DFT results

At the r2SCANh level, rhombohedral ordered ZrSe0.25S1.75 (space group R3m, No. 160) shows a theoretical band gap of 1.16 eV.
According to r2SCAN+SOC, the point defect Vac_In (q = 0) (next to 6 In and 8 Pd) in tetragonal IrPd3In4 (space group P4/mmm, No. 123) (32-atom cell) has a density of states within about 0.4 eV of the Fermi level of 0.351 states/eV per atom.
According to PET-OMat-S (machine-learned potential), monoclinic Cs3BP2 (space group C2/c, No. 15) has a formation energy of -0.43 eV per atom.
According to DFT (PBEsol), Sr substituting for K (next to 3 Bi and 6 K) in RbK2Bi (space group P-6m2) (1 in 12) (remark: doubtful: the moment doesn't fit the electron count, so bands are partly filled on this k-mesh) has a net spin moment of the cell of 0.501 μB and a largest spin moment on one atom of 0.060 μB.
At the MACE-MPA-0 (machine-learned potential) level, the point defect Ga_Y (q = 0) in tetragonal YScGa (space group P4/nmm, No. 129) (24-atom cell, from the pure elements) shows a formation energy of 1.10 eV.
According to DFT (r2SCAN), orthorhombic Ta3CuAu2Zn6 (space group Cmmm, No. 65) has a mean distance from Au to its 12 nearest neighbours of 2.757 Å.
At the hybrid DFT (HSE06) level, hexagonal Nb4InC2Bi (space group P-6m2, No. 187) shows a theoretical band gap of 0.00 eV.
According to DFT (r2SCAN), the point defect Ag_Ti in orthorhombic lanthanum titanium trioxide (space group Pnma, No. 62) (1 in 8) has a substitution energy of 4.36 eV.
At the DFT (LDA) level, a (10-10) slab of Rb2NaRhBr6 (about 13 Å thick (on the ordered crystal's own axes), with K for the outermost Rb) shows an electron affinity of 4.08 eV.
According to DFT (r2SCAN), the point defect Vac_Cd (q = 0) in tetragonal Cd2Hg5Te7 (space group I-4m2, No. 119) (28-atom cell) has a largest spin moment on one atom of 0.066 μB.
According to DFT (PBEsol), the trigonal In2Ga2N3As (11-20) surface (space group P3m1, No. 156) (8.9 Å film) has an electron affinity of 4.66 eV.
According to DFT (r2SCAN), Ti substituting for Ca in Sr5Ca (space group Pmmn) (1 in 4) has a lattice constant a of 5.917 Å, a lattice constant b of 12.57 Å, a lattice constant c of 8.503 Å, a mean distance from the doped site to its 12 nearest neighbours of 4.085 Å and a change in volume per atom of -3.785 %.
At the DFT (PBEsol) level, Sn substituting for Ti in L12 TiPt3 (space group Pm-3m) (12.5% Sn) shows a density of states within about 0.4 eV of the Fermi level of 0.662 states/eV per atom.
At the vdW-DF-C09 level, the tetragonal AgBSe2 (110) surface (space group I-42d, No. 122) (8.0 Å film) shows an ionization energy of 5.46 eV.
At the DFT (LDA) level, the point defect Al_As in orthorhombic Sc4AsTe3 (space group Cmmm, No. 65) (1 in 4) shows a density of states within about 0.4 eV of the Fermi level of 0.570 states/eV per atom.
According to GAM, a (10-10) slab of hexagonal AmCl3 (americium trichloride) (space group P63/m, No. 176) (12.7 Å film) has a magnetic moment of 1.50 μB per atom.